dhcp cobalt, (0001) surface, 13.9 Å thick film; DFT (PBEsol); mean nearest-neighbor separation: 2.411 Å; film thickness t from the outermost nuclear positions: 11.85 Å; minimum nearest-neighbour distance: 2.392 Å